Computed values

| Crystal | Symmetry | System | Method | Remark | Result |
|---|---|---|---|---|---|
| β-Si3N4(0001) with 6.0 NH2 and 6.0 NH per nm² | - | reaction N-Zr(NEtMe)3* + NH3 + NH3 → N-Zr(NH2)(NEtMe)2* + HNEtMe + NH3 (co-reactant's ligand exchange; following N-H* + Zr(NEtMe)4 → N-Zr(NEtMe)3* + HNEtMe; the grafted Zr is bonded to one NH and one NH2 of the surface), 1.50 nm² cell | HSE06-D3(BJ)//r2SCAN+rVV10 with a ωB97M-V cluster correction | not checked against measurements; includes a rearrangement of the surface | joint adsorption energy of both molecules before reaction, negative if bound -0.99 eV |
| elementary step I2* → 2 I* on CoSi<sub>2</sub>(110) with mixed Co/Si termination | - | - | r2SCAN+rVV10//rev-vdW-DF2 | the same calculation in rev-vdW-DF2 missed its lab check; no saddle, as the path falls straight to the products; a reactant or product has no intact minimum | E<sub>a</sub>,app along the proposed path (gas-phase reactant as reference) -1.36 eV |
| bixbyite In<sub>2</sub>O<sub>3</sub> | Ia-3, No. 206 | (Hf<sub>In</sub>–F<sub>i</sub>) defect complex, charge +1, spin 1/2, on the In site with 6 O at a mean 2.19 Å, about C1 symmetry, nucleus: Hf with 1 F at 2.07 Å and 6 O at 2.07 to 2.17 Å, part of the defect, 2.12 Å from the atom with the most spin | HSE06 | a lower, rearranged state exists | local spin population from Voronoi analysis -0.011 electrons; p contribution to the site's PAW-sphere spin magnetisation -0.001 electrons; d-orbital spin population in the atom's PAW sphere -0.012 electrons |
| InN(000-1)-(2×2)-In_ad, clean surface | - | reaction N2H4(g) → NH2* + NH2* (dissociative adsorption; NH2 goes to the In adatom and NH2 to the N rest atom) at an adatom and the nearest rest atom (bare In and bare N), 1.30 nm² supercell | RPBE//r2SCAN+rVV10 | not checked against measurements | binding energy before reaction (negative if bound) -0.74 eV; E(product) − E(separated reactants) -1.75 eV |
| TaTiN<sub>2</sub> | I4<sub>1</sub>/amd, No. 141 | vacancy-mediated migration of germanium, ordered alloy, substitutional on the N site, paired with a N vacancy | RPBE on r2SCAN geometries | the same calculation in r2SCAN missed its lab check | extrinsic diffusion activation energy (fixed vacancy concentration) 2.07 eV |
| single Ag adatom on monolayer WSe<sub>2</sub> under 3% of biaxial tension | - | - | transition-state theory on r2SCAN+rVV10 | this method missed its lab check on barriers; only a scale, as the barrier is under 3 kT | hop frequency per pathway in the easiest direction at 25 °C 5.9e+10 s⁻¹; hop frequency per pathway in the easiest direction at 100 °C 1e+11 s⁻¹; hop frequency per pathway in the easiest direction at 250 °C 1.9e+11 s⁻¹; hop frequency per pathway in the easiest direction at 400 °C 2.6e+11 s⁻¹ |
| amorphous Ta<sub>2</sub>O<sub>5</sub> with 4.7 OH/nm² | - | reaction O-H* + O-AlCl2* → (O)2AlCl* + HCl (later ligand exchange; following O-H* + AlCl3 → O-AlCl2* + HCl; the grafted Al is bonded to one O and two OH of the surface), 1.27 nm² supercell | rev-vdW-DF2//r2SCAN+rVV10 | r2SCAN+rVV10 missed its lab check on barriers; one patch of a glass that a learned potential made | activation barrier 1.00 eV; reverse activation energy from the adsorbed products 0.01 eV; ΔE‡_overall, largest rise from any state to a subsequent one, desorption step included 1.27 eV |
| bare hexagonal La2O3(0001) | - | ordered monolayer of the phosphonic acid C18H39O3P (R-PO(OH)2 → RPO3H* + H*, R = octadecyl, H* on a surface anion), 4.99 molecules per nm², 2 per cell | BEEF-vdW on rev-vdW-DF2 geometries | not checked against measurements; protons moved, so the layer isn't quite the equation's product; includes a rearrangement of the surface | average reaction energy per adsorbate (uncoated surface and gas as reference, negative = favourable) -2.03 eV |
| a-Ga<sub>2</sub>O<sub>3</sub> | - | O atom (bonded to 3 Ga; 3.39 Å from the defect) at an O vacancy (charge +2; the missing O was bonded to 4 Ga; nearest metals Ga at 2.1 Å, Ga at 2.1 Å, Ga at 2.3 Å, Ga at 2.4 Å and Ga at 3.1 Å) | HSE06 on r2SCAN geometries | such values missed their lab check; a learned potential made the glass | ¹⁷O QCC (C_Q) 5.01 MHz |
| Zn on Hf's site near the interface of amorphous HfO2 on amorphous InGaZnO4 | - | 0.5 Å into the amorphous HfO2 from interface 2, at a site bonded to 8 O | HSE06 | one site in one model; involves a charge at which the stack's own anions bond to each other; not converged with the cell's size; this method missed its lab check; includes rebonding | ΔQ (0/-2) 18.1 amu^½ Å |
| ZnO | - | (Li<sub>Zn</sub>–V<sub>Zn</sub>) defect complex, charge -1, spin 1, about C1 symmetry, nucleus: Zn with 4 O at 1.93 to 2.01 Å, 3.97 Å from the atom with the most spin | r2SCAN on HSE06 geometries | - | quadrupole coupling constant of ⁶⁷Zn 10.3 MHz; local spin population from Voronoi analysis 0.013 electrons |
| GaN(10-10), with one OH on each top Ga and one H on each top N | - | Cl atom (bonded to Ga of the surface; accepting an H bond from O) of reacted SiMe3Cl (split into C3H10OSi (with OH from the slab, with no bond to the surface) and Cl (on Ga)), coverage 1.01 per nm² | PBEsol ΔSCF on r2SCAN+rVV10 geometries | not checked against measurements; other products may be lower | shift in chlorine 2p3/2 binding energy from that of chlorine bonded to silicon in trimethylchlorosilane (TMCS) vapor -1.45 eV |
| TaKO<sub>3</sub> | Pm-3m, No. 221 | cubic perovskite, ideal tensile test along [111], cell free to relax under zero stress in the other components | r2SCAN | run without spin, though a magnetic state lies lower at the highest stress; past the first instability in r2SCAN | volume change at 1% tensile strain 0.4 %; volume change at 2.5% tensile strain 1.1 %; volume change at 5% tensile strain 2.2 %; volume change at 7.5% tensile strain 3.3 %; volume change at 10% tensile strain 4.5 %; volume change at 12.5% tensile strain 5.6 % |
| Mo at the coincidence interface of Ir(111) with bcc Ta(110) | - | one solute atom per 0.77 nm², matched at 6:5 surface cells, rotated by 19.5°, Ta strained by 0.8% and -1.3% | r2SCAN | not checked against measurements; an idealized interface, with no sites tried inside the Ta | segregation energy at the most stable site, relative to a substitutional site in bulk Ir (negative = favorable segregation) 0.14 eV |
| amorphous In-Ga-Zn oxide (In:Ga:Zn = 5:1:3) | - | O atom (bonded to 4 In; 2.62 Å from the defect) at an O vacancy (charge +2; the missing O was bonded to 3 In and 1 Zn; nearest metals Zn at 2.2 Å, In at 2.4 Å, In at 2.5 Å, In at 2.6 Å and In at 3.0 Å) | LAK on r2SCAN geometries | such values missed their lab check; a learned potential made the glass | ¹⁷O QCC (C_Q) 3.03 MHz |
| H interstitial near the amorphous ZrO<sub>2</sub>/amorphous Al<sub>2</sub>O<sub>3</sub> interface | - | depth of 1.9 Å in amorphous ZrO<sub>2</sub> from interface 2, 1 O neighbor(s) in charge state +1, 2 Zr neighbor(s) in charge state -1, E<sub>F</sub> = E<sub>VBM</sub> of a-ZrO<sub>2</sub>, referenced to molecular H<sub>2</sub> | r2SCAN | one site in one model; not checked against measurements | defect formation energy in charge state +1 -2.85 eV; defect formation energy in charge state -1 3.48 eV |